Computed values

* hexagonal Hf4GaSnN2 in P-6m2, Hf-site Nb (site 2 of 2), 1 in 16: r2SCAN+SOC (remark: doubtful: it includes the strain energy of another functional's geometry) substitution energy E_sub 0.86 eV
* monoclinic LiAuS2(100) in C2/m, 13.4 Å film: HSE06 valence band maximum below the vacuum level 6.43 eV